{"compound": "InGaZnO4 (amorphous, quench rate = 3 K/ps)", "system": "O atom (bonded to 2 In and 2 Zn; 2.81 Å from the defect) at an O vacancy holding one H (charge -1; as H on metal; the missing O was bonded to 2 In and 1 Zn; nearest metals In at 1.8 Å, In at 1.8 Å, Zn at 2.0 Å, Ga at 3.0 Å and Ga at 3.4 Å)", "method": "r2SCAN", "remark": "such values missed their lab check; a learned potential made the glass; metals trap two of the electrons, and in HSE06 such forms are almost never as stable as charge +1", "quadrupole coupling C_Q of ¹⁷O [MHz]": 1.87, "field-gradient asymmetry η": 0.86}